Calculated properties

| Compound | Symmetry | System | Theory | Remark | Result | experiment |
|---|---|---|---|---|---|---|
| C1 Cu1 S2 W2 | P3m1, no. 156 | - | hybrid DFT (HSE06) | - | ΔE$_f$ -0.18 eV atom⁻¹ | - |
| Ba1 Ge1 Zn1 | P6$_3$/mmc, no. 194 | +2.4% biaxial strain in the (0001) plane, other dimensions held | MACE-MPA-0 (machine-learned potential) | - | minimum optical phonon frequency ω$_{min}$ at the Γ point (imaginary modes negative) 56.80 1/cm | - |
| In2 Mg1 Se2 Te2 | C2, no. 5 | - | DFT-PBEsol | - | B$_0$ 27 GPa | - |
| GaBi (gallium bismide) | P4/nmm, no. 129 | - | DFT-PBEsol | - | highest Γ-point phonon frequency of the simulation cell 147.9 1/cm | - |
| VO3 | P6322 | - | MACE-MPA-0 (machine-learned potential) | - | mean atomic volume 12.3 Å^3/atom | - |
| Al1 Ge1 V1 | P4/nmm, no. 129 | - | DFT (r2SCAN) | - | ρ$_{calc}$ 5.427 g cm⁻³; ⟨d$_{NN}$⟩ 2.551 Å; lattice parameter a 3.854 Å; lattice parameter c 6.202 Å; mean distance between the aluminum site and the 9 closest atoms 2.701 Å | - |
| Ba1 Na1 O6 Zr2 | P4/mmm, no. 123 | on the lattice of NaBaNb2O6 | DFT (r2SCAN) | - | N(E) within ~0.2 eV of E$_F$ 0.657 states/eV per atom | - |
| Au1 Ga2 Ti1 | P4/mmm, no. 123 | - | DFT (r2SCAN) | without LO-TO splitting | maximum zone-center phonon frequency (no LO-TO splitting) 250 1/cm | - |
| TiMoGeC3 | P3m1 | -1.6% biaxial strain in the (0001) plane | DFT (r2SCAN) | - | ε$_⊥$ (normal to the (0001) plane) 1.599 % | - |
| La1 Nb1 Si3 | P6$_3$/mmc, no. 194 | - | v2-sregTM | - | N(E) within ~0.2 eV of E$_F$ 0.478 states/eV per atom | - |
| N1 Ru1 Zr1 | P4/nmm, no. 129 | - | MACE-MPA-0 (machine-learned potential) | - | minimum optical phonon frequency ω$_{min}$ at the Γ point (imaginary modes negative) 91.97 1/cm | - |
| chalcopyrite silver indium ditelluride | - | - | DFT (r2SCAN) | - | lattice parameter a 6.519 Å; lattice parameter c 12.84 Å; ρ$_{calc}$ 5.819 g cm⁻³; ⟨d$_{NN}$⟩ 2.803 Å; shortest distance between silver and a neighbouring atom 2.797 Å | a = 6.43, c = 12.64 Å (chalcopyrite, polycrystal, X-ray powder diffraction), density = 6.12 g/cm³ (chalcopyrite, X-ray) |